orthorhombic Ca2ThH8 (No. 71)
functional: DFT-r2SCAN
calculated E_gap: 1.94 eV

Rb3Ce2YSe6 (C2/m)
functional: DFT-HSE06
calculated E_gap: 2.95 eV

orthorhombic Y2Si (No. 63)
functional: DFT-r2SCAN
Fermi-level density of states: 0.27 per eV per atom

tetragonal Ca5Ag4Ga (No. 123)
functional: DFT-r2SCAN
4d orbital population per Ag atom (occupied states): 9.9
band center ε_4d − EF of occupied Ag states: -5.00 eV
4s orbital population per Ga atom (occupied states): 1.7
band center ε_4s − EF of occupied Ga states: -5.79 eV
4p orbital population per Ga atom (occupied states): 3.0
band center ε_4p − EF of occupied Ga states: -1.33 eV

Cs2NaFeF6 (Fm-3m)
functional: r2SCAN+U
elastic shear modulus: 21.5 GPa
Young's modulus E: 55.2 GPa
Poisson ratio: 0.28
mass per unit volume: 4.59 g/cm^3
incompressibility K: 42.5 GPa
Ranganathan–Ostoja-Starzewski anisotropy index: 0.36

Ti2PtAs2 (P63/mmc)
functional: DFT-r2SCAN
imaginary part of the interband dielectric function at 3 eV: 11
imaginary part of the interband dielectric function at 5 eV: 8.8

monoclinic Ag5S2F2 (No. 12)
functional: DFT-r2SCAN
heat of formation: -0.59 eV per atom

monoclinic CrPd3Cu (No. 15)
functional: DFT-r2SCAN
mean Bader charge on chromium atoms: 0.99 e
mean Bader charge on palladium atoms: -0.38 e
mean Bader charge on copper atoms: 0.14 e

tetragonal Sc5CBi2Sb (No. 123)
functional: DFT-r2SCAN
shortest Sc–C distance: 2.21 Å
shortest Sc–Sb distance: 2.91 Å
shortest Sc–Bi distance: 3.02 Å

monoclinic Co2PdTa4S12 (No. 12)
functional: r2SCAN+rVV10
partial DOS of Co 3d states at EF per eV and Co atom: 0.043
partial DOS of Pd 4d states at EF per eV and Pd atom: 0.004
partial DOS of Ta 5d states at EF per eV and Ta atom: 0.048
partial DOS of S 3p states at EF per eV and S atom: 0.022

monoclinic K2Zn3SnP4 (No. 8)
functional: DFT-HSE06
calculated E_gap: 0.88 eV

tetragonal Ta2VB2 (No. 127)
functional: DFT-r2SCAN
remark: metallic, and in good metals electrons carry most of the heat
electronic contribution to the thermal conductivity at 300 K (Wiedemann–Franz law): 77 W m-1 K-1
B/G ratio: 1.32
vl: 6.70 km/s
shear sound velocity: 4.11 km/s
vm: 4.54 km/s
Debye temperature: 596 K
κL,min: 1.6 W m-1 K-1

hexagonal CaCu2Ga3 (No. 191)
functional: DFT-r2SCAN
3d orbital population per Cu atom (occupied states): 9.7
band center ε_3d − EF of occupied Cu states: -3.59 eV
4s orbital population per Ga atom (occupied states): 1.1
band center ε_4s − EF of occupied Ga states: -6.95 eV
4p orbital population per Ga atom (occupied states): 2.7
band center ε_4p − EF of occupied Ga states: -3.52 eV

triclinic C10H10BrClN2OS (No. 2)
functional: r2SCAN+rVV10
Vzz(Cl): 33.8 ×10²¹ V/m²
Cl quadrupolar asymmetry parameter ηQ: 0.00
magnitude of e²qQ/h at the Cl site: 66.7 MHz
max. NQR freq. (Cl): 33.4 MHz

rhombohedral MgAg2Ga2 (No. 166)
functional: DFT-r2SCAN
Vzz(Ga): 3.41 ×10²¹ V/m²
Ga quadrupolar asymmetry parameter ηQ: 0.00
magnitude of e²qQ/h at the Ga site: 14.1 MHz
max. NQR freq. (Ga): 7.05 MHz

trigonal PbPdTeO6 (No. 163)
functional: DFT-HSE06
calculated minimum vertical gap between the valence and conduction bands: 2.66 eV
calculated band-gap energy (incl. SOC): 2.22 eV
calculated smallest direct gap including spin–orbit coupling (SOC): 2.61 eV

zircon-type CaCrO4
functional: r2SCAN+SOC
hole-band spin splitting: 0.00 meV
valence-band spin-splitting constant: 0.00 eV Å
conduction-band spin splitting: 0.00 meV
coefficient α of the linear-in-k spin splitting in the conduction band: 0.00 eV Å

tetragonal Ca4RhAu (No. 123)
functional: DFT-r2SCAN
real part of the relative permittivity at 633 nm: -11
imaginary part of the dielectric function at 633 nm: 15

monoclinic MgZn2TeO6 (No. 15)
functional: DFT-HSE06
calculated E_gap: 3.64 eV

monoclinic C9H8Br2O (No. 14)
functional: r2SCAN+rVV10 shifted to the HSE06 gap
nb(589 nm): 1.82
refractive index approximately perpendicular to (001) at a wavelength of 589 nm: 1.84
refractive index for 589 nm light polarised at an angle of 3° to the a-axis: 1.87

Ni7AlSi2 (I4/mmm)
functional: DFT-r2SCAN
shortest Ni–Si distance: 2.24 Å
shortest Ni–Al distance: 2.49 Å
closest Ni–Ni contact distance: 2.49 Å

AuO(OH) (P-1)
functional: DFT-r2SCAN
E_above_hull: 18 meV atom⁻¹
cohesive energy: 3.32 eV per atom
mass per unit volume: 8.17 g/cm^3
ΔEf with SOC: -0.485 eV per atom

hexagonal W3MoTe6Se2 (No. 187)
functional: r2SCAN+rVV10
average volume per atom: 24.3 Å3/atom

tetragonal CaY2In (No. 123)
functional: DFT-r2SCAN
net magnetization: 0.00 μB per atom